Simulation summary

Ca3CoMnO6 in C2/c, No. 15; r2SCAN+U; me*: 5.00 m0
K3CdCl5 in I4/mcm, No. 140; r2SCAN+rVV10; me*: 0.57 m0
Sr4NiRe2O12 in R-3m; r2SCAN+U; me*: 2.20 m0
Cs8O3Cl2 in C2/m, No. 12; r2SCAN+rVV10; me*: 0.47 m0
LiLaPdSn in F-43m, No. 216; r²SCAN; me*: 0.48 m0
KMgUBr6 in P-31c, No. 163; r2SCAN+U; me*: 5.60 m0
CsLi2ErI6 in R-3, No. 148; r2SCAN+rVV10; me*: 1.90 m0
Li3Ba2NbN4 in C2/c, No. 15; r²SCAN; me*: 1.70 m0
NiGeF6 in R-3, No. 148; r2SCAN+U; me*: 9.40 m0
Rb3Np2PuTe6 in P-31m; r2SCAN+rVV10; me*: 38.00 m0
Bi2Fe2Al2O9 in Pbam, No. 55; r2SCAN+U; me*: 9.20 m0
C22H28Ag2N4O10S2 in P-1, No. 2; r2SCAN+rVV10; me*: 1.90 m0
CaMo2O4 in Fd-3m, No. 227; r2SCAN+U; me*: 0.50 m0
K3InF6 in Pn-3; r²SCAN; me*: 0.62 m0
Ba14Sn3As12 in R3; r2SCAN+rVV10; me*: 4.80 m0
CsTlCrO4 in P21/m, No. 11; r²SCAN; me*: 5.60 m0